Calculated properties

compound	space group	system	method	remark	result
V2Ru5Ir	Amm2	-	r2SCAN + SOC	-	magnetic anisotropy ΔE 0.17 meV per magnetic atom
Si0.06Sb0.23Se0.71 glass	-	-	a learned potential	the network and its density may be an artifact of the potential	mean coordination number (MCN) 2.409
BiRhSe	P213	Cl substituting for Se, defect formation energy minimized over growth conditions	r2SCAN with HSE06 band edges	further charges may be stable	E_form at the VBM (q = +1) 0.16 eV
BaEuHgTe3	Cmcm	-	r2SCAN+rVV10	-	electric field gradient Vzz at Hg -10.9 ×10²¹ V/m²; ηQ(Hg) 0.84; absolute value of eQV_zz/h at the mercury nucleus 102 MHz; highest zero-field quadrupole resonance frequency of the Hg nuclei 56.4 MHz
Bi/H-terminated diamond(001) metal-semiconductor junction	-	-	r²SCAN	-	interfacial energy per unit area (γ_int) 0.51 J m-2
AuSiTe	Pnma	-	r2SCAN+rVV10	-	electric field gradient Vzz at Au 31.8 ×10²¹ V/m²; ηQ(Au) 0.96; absolute value of eQV_zz/h at the gold nucleus 421 MHz; highest zero-field quadrupole resonance frequency of the Au nuclei 241 MHz
GaSe2	P1	-	r2SCAN+rVV10	-	Ga a-axis RMS displacement at 298 K 0.114 Å; root mean square displacement (RMSD) of Ga along the crystallographic b axis at 298 K 0.116 Å; Ga c-axis RMS displacement at 298 K 0.118 Å; Se a-axis RMS displacement at 298 K 0.120 Å; root mean square displacement (RMSD) of Se along the crystallographic b axis at 298 K 0.121 Å; Se c-axis RMS displacement at 298 K 0.114 Å
RuIrTe6	P-1	-	r2SCAN+rVV10	-	ηQ(Ru) 0.29; electric field gradient Vzz at Ir 3.98 ×10²¹ V/m²; ηQ(Ir) 0.80
Sc6O2N	R-3	-	r²SCAN	-	electric field gradient Vzz at Sc -3.11 ×10²¹ V/m²; ηQ(Sc) 0.52; absolute value of eQV_zz/h at the scandium nucleus 16.6 MHz; highest zero-field quadrupole resonance frequency of the Sc nuclei 3.45 MHz; electric field gradient Vzz at O -1.20 ×10²¹ V/m²; ηQ(O) 0.00
PuNCl	R-3m	-	r2SCAN+rVV10	-	V/N 20 Å3/atom
high-temperature BaGeO3	-	-	r²SCAN	-	temperature derivative of thermal pressure in the a direction at 300 K 2.4 MPa/K; b-axis thermal pressure coefficient at 300 K 2.4 MPa/K; c-axis thermal pressure coefficient at 300 K 1.8 MPa/K
Ag3MnS4	I-42m	-	r2SCAN + SOC	-	orbital moment of Mn for c-axis magnetisation -0.004 μB; orbital moment of Mn for a-axis magnetisation -0.002 μB
MnPt5Si	P4/mmm	-	r2SCAN + SOC	-	orbital moment of Mn for c-axis magnetisation 0.030 μB; orbital moment of Mn for a-axis magnetisation 0.034 μB
Sr2CaTe3	P-3m1	holes	HSE06 + SOC	-	Seebeck coefficient (1e+18 cm⁻³ doping, 900 K) 600 μV/K; Seebeck coefficient (1e+19 cm⁻³ doping, 900 K) 402 μV/K; Seebeck coefficient (1e+20 cm⁻³ doping, 900 K) 212 μV/K; Seebeck coefficient (1e+21 cm⁻³ doping, 900 K) 68 μV/K
Y3PtAu2In3	P-62m	197Au Mössbauer resonance	r²SCAN	-	QS(Au) 2.78 mm/s; electric field gradient Vzz at Au 26.2 ×10²¹ V/m²; ηQ(Au) 0.00
Zr3Mn2Rh	P4/mmm	-	r2SCAN + SOC	-	MCA constant 0.19 MJ/m³; magnetic anisotropy ΔE 0.064 meV per magnetic atom
CoNi2RhIr	P21/m	193Ir Mössbauer spectrum	r²SCAN	-	QS(Ir) 0.74 mm/s; electric field gradient Vzz at Ir 4.76 ×10²¹ V/m²; ηQ(Ir) 0.20
C28H34CoN4O12	P-1	-	r2SCAN+rVV10 shifted to the HSE06 gap	-	direct-transition absorption onset at α = 10 × 10⁴ cm⁻¹ 5.51 eV
Zr3NiAu2Zn3	P-62m	-	r²SCAN	-	electric field gradient Vzz at Au 24.2 ×10²¹ V/m²; ηQ(Au) 0.00; absolute value of eQV_zz/h at the gold nucleus 320 MHz; highest zero-field quadrupole resonance frequency of the Au nuclei 160 MHz
TaN(11-20) (P-62m) with a Zr(0001) (P63/mmc) overlayer	-	-	r2SCAN+rVV10	-	contact potential difference (CPD) -0.67 eV
ScCoIr	Imma	-	r2SCAN + SOC	-	orbital moment of Sc for c-axis magnetisation -0.030 μB; orbital moment of Ir for c-axis magnetisation 0.044 μB; orbital moment of Sc for a-axis magnetisation -0.014 μB; orbital moment of Co for a-axis magnetisation 0.113 μB; orbital moment of Ir for a-axis magnetisation 0.052 μB
tetragonal LaFeAsO	-	-	r2SCAN shifted to the HSE06 gap	-	refractive index at 589 nm (E ⊥ c) 4.73; nc(589 nm) 3.10
ordered In0.25Al0.75Te	P63mc	electrons as charge carriers	HSE06 + SOC	-	maximum S²σ/τ at 300 K for abs(S) ≥ 100 μV/K 14 ×10¹⁰ W/(m K² s)
AgZnPO4	P21/c	O vacancy, Wyckoff position 4e at (0.35, 0.67, 0.12)	HSE	further charges may be stable	charge-state transition level (0/+2) referenced to the VBM 1.54 eV; charge-state transition level (0/+2) under the CBM 2.05 eV